Computed values

PBEsol gives the band of the symmetric Mo-F stretch of F bonded to Mo (one mode per cell) at the reacting site after the step O-H* + O-MoF5* → (O)2MoF4* + HF (earlier: MoF6 binds at O-H and loses F as HF) on hydroxylated α-Al2O3(0001), with 15.3 bridging OH per nm² (1.4 nm² cell) (remark: such values missed their lab check in r2SCAN+rVV10; the product may have lower forms; less sure, as it couples to atoms that were held) an ω$_{harm}$ of 605 cm-1.
rev-vdW-DF2 predicts that the band of the Zr-O stretch of O bonded to Hf and Zr (mixed with the antisymmetric Zr-O stretch of O bonded to Hf and three Zr; one mode per cell) at the reacting site before the step O-HfCl3* + H2O → O-HfCl2(OH)* + HCl (earlier: HfCl4 binds at O-H and loses Cl as HCl) on hydroxylated monoclinic ZrO2(-111), with 4.5 bridging OH per nm² (1.3 nm² cell) (remark: such values missed their lab check in r2SCAN+rVV10; less sure, as it couples to atoms that were held) has an ω$_{harm}$ of 577 cm-1.